DFT results

Task: estimate the PBEsol result for Sn on the In site (Sn<sub>In</sub>) (site 1 of 2) in Au<sub>2</sub>In<sub>2</sub>BiSb (P-4m2, No. 115) (12.5% Sn substitution).
Answer: density of electronic states g(E) within roughly 0.4 eV on either side of the Fermi level 0.399 states/eV per atom

Q: What does r²SCAN+SOC give for a neutral Ga vacancy (V<sub>Ga</sub>) in BaGa<sub>2</sub>Ge<sub>2</sub> (Cmcm, No. 63) (30-site supercell)?
A: The density of electronic states g(E) within roughly 0.4 eV on either side of the Fermi level is 0.241 states/eV per atom.

Q: What does r²SCAN+D3(BJ) give for a neutral Ti vacancy (V<sub>Ti</sub>) in ZrTi<sub>3</sub>N (Pm-3m, No. 221) (40-site supercell)?
A: The density of electronic states g(E) within roughly 0.4 eV on either side of the Fermi level is 0.947 states/eV per atom.

Q: What does rMS-RPBEl give for a neutral Li interstitial in UOSe (P4/nmm) (24-atom cell)?
A: The density of electronic states g(E) within roughly 0.4 eV on either side of the Fermi level is 1.172 states/eV per atom, the spin polarization ratio near the Fermi energy is 97.50 %, the total spin moment per cell is 17 μB and the maximum site-projected spin moment is 2.149 μB.

Task: estimate the LDA result for MgHf2In3 (P4/mmm).
Answer: density of electronic states g(E) within roughly 0.4 eV on either side of the Fermi level 0.506 states/eV per atom

Q: What does LDA (VWN) give for Zn on the Ga site (Zn<sub>Ga</sub>) in Mg<sub>2</sub>Rh<sub>5</sub>GaB<sub>2</sub> (P4/mbm, No. 127) (1 in every 4 substituted)?
A: The density of electronic states g(E) within roughly 0.4 eV on either side of the Fermi level is 0.309 states/eV per atom.

Q: What does HSE06 give for a neutral Ru-on-La antisite (Ru<sub>La</sub>) (site 4 of 8) in La<sub>4</sub>RuGa<sub>2</sub> (P1, No. 1) (28-site supercell) (remark: doubtful: a reported test of magnetic order or of stability may not show what is said of it)?
A: The density of electronic states g(E) within roughly 0.4 eV on either side of the Fermi level is 0.636 states/eV per atom.

Q: What does vdW-DF give for LaIr2Al3 (P6/mmm)?
A: The density of electronic states g(E) within roughly 0.4 eV on either side of the Fermi level is 0.591 states/eV per atom.

Task: estimate the r²SCAN+D3(BJ) result for vanadium on the Ta site (site 2 of 2) in 6R-TaS<sub>2</sub> (R3m, No. 160) (1 in every 8 substituted).
Answer: density of electronic states g(E) within roughly 0.4 eV on either side of the Fermi level 0.363 states/eV per atom, spin polarization ratio near the Fermi energy -4.33 %, total spin moment per cell 2.298 μB and maximum site-projected spin moment 1.635 μB

Q: What does r2SCAN give for MgHf<sub>3</sub>N<sub>4</sub> (Pm-3m, No. 221)?
A: The density of electronic states g(E) within roughly 0.4 eV on either side of the Fermi level is 0.165 states/eV per atom.

Q: What does PBEsol give for FeCo<sub>3</sub>Ga<sub>2</sub> (P4/mmm, No. 123)?
A: The density of electronic states g(E) within roughly 0.4 eV on either side of the Fermi level is 0.599 states/eV per atom, the spin polarization ratio near the Fermi energy is -16.48 %, the maximum site-projected spin moment is 2.763 μB, the magneto-crystalline anisotropy energy per atom (positive values indicate an easy axis) is 0.035 meV/atom, the volumetric magnetocrystalline anisotropy K<sub>mc</sub> (positive for easy axis, negative for easy plane) is 0.499 MJ/m³ and the m<sub>L</sub> (most magnetic element) is 0.050 μB.

Task: estimate the r²SCAN+rVV10 result for Cu substituting for Mn in Nb3MnS6 (P6322) (1 in 4).
Answer: density of electronic states g(E) within roughly 0.4 eV on either side of the Fermi level 0.402 states/eV per atom, spin polarization ratio near the Fermi energy 30.94 %, total spin moment per cell 12.3 μB and maximum site-projected spin moment 4.244 μB